{"compound": "In-doped GaN (P63mc, 2.78% of Ga sites substituted, 1.2×10²¹ cm⁻³)", "system": "non-SOC calculation, ordered array of neutral impurities, host at its undoped r2SCAN lattice constants", "method": "LAK on r²SCAN geometries", "remark": "not checked against measurements", "calculated intrinsic band gap of the host material [eV]": 2.704, "calculated eigenvalue gap between occupied and empty bands of the doped system on the k-mesh used [eV]": 2.649}
{"compound": "cubic InP", "space_group": "No. 216", "system": "primary knock-on phosphorus atom, E_PKA = 9.09 eV, single run, coordination 4 In, 144-atom box, 0 K, recoil angle ≈3° to [111] and 68° to a PKA-to-neighbor bond vector, impact parameter b = 2.2 Å for In 4.4 Å ahead", "method": "r2SCAN", "remark": "not checked against measurements", "highest potential energy of any trajectory frame, referenced to the ideal crystal [eV]": 8.28}
{"compound": "clean (001) facet of m-WO3", "system": "etch step *OH + *OH → *O + H2O(g) (H2O forming from OH and a neighbouring OH; once the site has reacted with 2 HF), A = 1.08 nm² per surface cell", "method": "r²SCAN+rVV10", "remark": "not checked against measurements; the initial surface may have a lower form", "activation energy Ea [eV]": 0.88, "reverse barrier from the adsorbed products [eV]": 1.15}
{"compound": "VSi2", "space_group": "P6222", "system": "free-standing 1.13 nm thick (10-10) film, 17 atomic layers, both faces Si-terminated and cut 0.64 Å above the next Si layer, 300 K, current along [0001]", "method": "PBEsol on rescaled r²SCAN geometries", "remark": "not checked against measurements; functionals differ widely on its moments", "ballistic conductance per unit width at E − EF = -0.2 eV [G₀/nm]": 4.67, "ballistic conductance per unit width at E − EF = -0.1 eV [G₀/nm]": 4.36, "ballistic conductance per unit width at E − EF = +0.1 eV [G₀/nm]": 4.14, "ballistic conductance per unit width at E − EF = +0.2 eV [G₀/nm]": 3.94}
{"compound": "the aqueous cleavage of the In-P bond of In(OH)2(H2O)-PH2 (a cluster model of InP) by water", "system": "no further explicit waters, etchant at 1 mol/L, hydrolysis", "method": "PBE0-D3(BJ)/SMD//B3LYP-D4", "remark": "this method missed its lab check; includes the metal's uptake of water; the metal may hold too few waters", "free energy of transition state TS1 above the separated reactants, transfer of 2 H, 25 °C [kJ/mol]": 91.9, "free energy of the intermediate with respect to the isolated reactants at 25 °C (bond unbroken, no new group on the metal center except water) [kJ/mol]": 46.4, "G(TS2) − G(separated reactants) for the In–P bond-breaking step at 25 °C [kJ/mol]": 59.0}
{"compound": "cubic W", "space_group": "No. 229", "system": "foreign Mo atom on the (110) crystal face, Mo adsorbed on the terrace of unreconstructed stepped (5 4 -1), with 11.6 Å terraces and step edges parallel to [1-11], one adatom every 8.2 Å along the step direction", "method": "r²SCAN+rVV10 on rescaled PBEsol geometries", "atomic magnetic moment of molybdenum [μB]": 0.0}
{"compound": "CH3/Ru(10-15) with 1.8 acac nm⁻² preadsorbed", "system": "1.69 nm² cell, acac: acetylacetonate", "method": "RPBE//rev-vdW-DF2", "remark": "the same calculation in rev-vdW-DF2 missed its lab check on clean surfaces", "E_ads (negative if bound) [eV]": -1.80}
{"compound": "the reaction Rh(acac)(cod)(g) → Rh(s) + cod(g) + 4/5 Hacac(g) + 3/10 C2H2(g) + 2/5 CO(g)", "system": "Hacac: acetylacetone (enol), acac: acetylacetonate, cod: 1,5-cyclooctadiene", "method": "RPBE//rev-vdW-DF2", "remark": "this method missed its lab check, putting depositions too far uphill", "electronic energy change of the reaction, ΔE [eV]": 0.97, "ΔrG at 200 °C, pi = 1 bar for every gas [eV]": -0.46, "ΔrG at 300 °C, pi = 1 bar for every gas [eV]": -0.73, "ΔrG at 400 °C, pi = 1 bar for every gas [eV]": -1.00}